Crystal  System  Theory  Remark  Result
an intermediate of the gas-phase ligand exchange MoOCl4 + AlI3 → MoOCl3I + AlClI2  singlet, with both the old and the new bonds  ωB97X-D3(BJ)  -  scissile Mo–Cl bond distance 2.53 Å; molybdenum-chlorine bond order from Mayer analysis for the bond that the reaction breaks 0.63; scissile Al–I bond distance 2.54 Å; aluminum-iodine bond order from Mayer analysis for the bond that the reaction breaks 0.82; molybdenum–iodine distance for the bond that the reaction forms 3.03 Å; molybdenum-iodine bond order from Mayer analysis for the bond that the reaction forms 0.54
bare (0001) face of ruthenium  reaction HfCp(NMe2)3 → Hf(C5H5)(NMe2)2* + NMe2* (HfCp(NMe2)3 = (cyclopentadienyl)tris(dimethylamido)hafnium) at a full inhibitor layer of C6H6 (bound by C6H6 → C6H6*; 2.5 per nm²), 1.57 nm² cell, gas at 10 Pa  transition-state theory on r²SCAN+rVV10  not checked against measurements; includes a rearrangement of the surface; the inhibitors move aside, over an unknown barrier; with estimated vibrations  log₁₀ of the Arrhenius prefactor for the surface reaction starting from the adsorbed state, in s⁻¹, at 250 °C 8.4; log k (base 10, k in s⁻¹) for the surface reaction from the adsorbed state at 250 °C -16.3